DFT results

M05 gives TaGaOBr2Cl2 [P1] a computed VBM–CBM gap of 3.44 eV.
PBEsol+DMFT gives Zr6RuInSi [P-6] a computed VBM–CBM gap of 0.00 eV.
r2SCAN predicts that full-Heusler PbPd2Sc has a computed VBM–CBM gap of 0.00 eV.
HISS gives the (100) facet of Nb4W5 [I4/mmm, #139] (t_film = 14.4 Å) a computed VBM–CBM gap of 0.00 eV.